crystal & space group & case & functional & remark & result \\
\hline
thallium mercury nickel chloride Tl$_2$Hg$_2$NiCl$_8$ & C2/m, monoclinic & - & r2SCAN+U+rVV10 & - & per-atom electron population of the occupied Tl(6s) states 2.0; occupied Tl 6s band centre relative to the VBM -2.67 eV; per-atom electron population of the occupied Tl(6p) states 0.8; per-atom electron population of the occupied Hg(5d) states 9.9; occupied Hg 5d band centre relative to the VBM -5.99 eV; per-atom electron population of the occupied Ni(3d) states 8.2 \\
Ca-La-Pt compound CaLaPt$_4$ & F-43m, cubic & - & r²SCAN & - & principal EFG component V$_{zz}$ at the Pt site -24.2 ×10²¹ V/m²; asymmetry parameter η of the Pt EFG tensor 0.00 \\
copper cobalt fluoride Cu$_2$CoF$_6$ & Cc, monoclinic & temp. 300 K & r2SCAN+U & - & cutoff frequency for 50% of the phonon heat transport 48 cm^-1; cutoff frequency for 90% of the phonon heat transport 287 cm^-1 \\
BaCO3 & Pmmn & Cl on O's site, site 4e at 0.25 0.55 0.63, in the growth that favours it most & r2SCAN with HSE06 band edges & further charges may be stable & defect formation energy of the +1 charge state for E$_F$ at the valence band edge 0.11 eV \\
scandium niobium oxide ScNbO$_4$ & Pnc2, orthorhombic & Nb$_{Sc}$ center, under the most favorable growth conditions for the defect & r2SCAN with HSE06 band edges & - & defect formation energy of the +2 charge state for E$_F$ at the valence band edge -7.40 eV; defect formation energy of the +1 charge state for E$_F$ at the valence band edge -3.52 eV; defect formation energy of the 0 charge state for E$_F$ at the valence band edge 0.78 eV; defect formation energy of the -1 charge state for E$_F$ at the valence band edge 5.19 eV; defect formation energy of the -2 charge state for E$_F$ at the valence band edge 9.72 eV \\
hafnium zirconium oxide Hf$_7$ZrO$_{16}$ & P-1, triclinic & Al$_{Hf}$ center, 2i site, fractional coordinates 0.33, 0.09, 0.97, growth regime where this defect forms most readily & r2SCAN with HSE06 band edges & - & formation energy for E$_F$ in the middle of the band gap 0.95 eV \\
KNaSmTaO$_5$ & P4/nmm, tetragonal & W$_{Ta}$ center, under the most favorable growth conditions for the defect & r2SCAN with HSE06 band edges & - & formation energy for E$_F$ in the middle of the band gap -0.62 eV \\
LaScO$_3$(010)–Ir(001) interface & - & - & r2SCAN+rVV10 & this method failed a lab check: a work of adhesion's change between two substrates & interfacial work of separation 1.40 J/m²; W$_{ad}$ (capped at 2γ_metal) 1.40 J/m²; angle of contact 127 ° \\
Ba2HgCrO6 & P-1 & - & r²SCAN & - & principal EFG component V$_{zz}$ at the Hg site -78.2 ×10²¹ V/m²; asymmetry parameter η of the Hg EFG tensor 0.08; modulus of the mercury nuclear quadrupole coupling e²Qq/h 732 MHz; highest Hg NQR frequency 366 MHz \\
CaAu6Zn2 & P6/mmm & 197Au Mössbauer spectrum & r²SCAN & - & gold quadrupole splitting Δ -2.45 mm/s; principal EFG component V$_{zz}$ at the Au site -22.8 ×10²¹ V/m²; asymmetry parameter η of the Au EFG tensor 0.25 \\
CaRhIn4 & Pmma & - & HSE06 with spin–orbit coupling & - & Seebeck coefficient S$_c$ of the undoped material at 600 K 0 uV/K; Seebeck coefficient S$_c$ of the undoped material at 900 K 0 uV/K \\
CaNbSi$_2$O$_7$ & C2, monoclinic & - & r²SCAN & - & square root of the per-axis mean-square displacement (MSD) of Ca at 0 K 0.051 Å; square root of the per-axis mean-square displacement (MSD) of Nb at 0 K 0.032 Å; square root of the per-axis mean-square displacement (MSD) of Si at 0 K 0.040 Å; square root of the per-axis mean-square displacement (MSD) of O at 0 K 0.057 Å \\
ferroelectric LiNbO3 & R3c & O vacancy, in the growth that favours it most & r2SCAN with HSE06 band edges & further charges may be stable & formation energy for E$_F$ in the middle of the band gap -0.85 eV \\
CoRuZnSn & F-43m & - & r²SCAN & - & critical temperature for antiferromagnetic order 360 K \\
gadolinium iridium aluminum germanide Gd$_2$IrAl$_4$Ge$_2$ & I4/mmm, tetragonal & - & r²SCAN & - & principal EFG component V$_{zz}$ at the Ir site 11.7 ×10²¹ V/m²; asymmetry parameter η of the Ir EFG tensor 0.02 \\
potassium bismuth osmium oxide K$_3$BiOs$_2$O$_9$ & P-3m1, trigonal & 189Os Mössbauer spectrum & r²SCAN & - & osmium nuclear quadrupole coupling e²Qq -2.50 mm/s; principal EFG component V$_{zz}$ at the Os site -3.52 ×10²¹ V/m²; asymmetry parameter η of the Os EFG tensor 0.00 \\